HSE06 hybrid DFT run on MgCoCl4·8H2O (space group No. 2) finished: sizes of the largest moments within atomic spheres (Co) = 2.59 μB
HSE06 hybrid DFT run on MoMg2Li3O6 (space group No. 12) finished: sizes of the largest moments within atomic spheres (Mo) = 0.52 μB
HSE06 hybrid DFT run on PdCuSr2O5 (space group No. 36) finished: sizes of the largest moments within atomic spheres (Cu) = 0.65 μB, sizes of the largest moments within atomic spheres (O) = 0.13 μB
HSE06 hybrid DFT run on CsK2MnP2O8 (space group No. 12) finished: sizes of the largest moments within atomic spheres (Mn) = 3.39 μB
HSE06 hybrid DFT run on Cu9Y3Ba6O20 (space group No. 47) finished: sizes of the largest moments within atomic spheres (Cu) = 0.68 μB, sizes of the largest moments within atomic spheres (O) = 0.16 μB
HSE06 hybrid DFT run on RuHg2KBr8 (space group No. 2) finished: sizes of the largest moments within atomic spheres (Ru) = 0.80 μB
HSE06 hybrid DFT run on Ti2ICl3 (space group No. 31) finished: sizes of the largest moments within atomic spheres (Ti) = 1.55 μB
HSE06 hybrid DFT run on NH4FeCl4 (space group No. 88) finished: sizes of the largest moments within atomic spheres (Fe) = 3.96 μB, sizes of the largest moments within atomic spheres (Cl) = 0.14 μB